Simulation summary

r²SCAN+rVV10 predicts that PbCu2S2 [P-3m1, trigonal] has a calculated min. direct gap of 0.36 eV.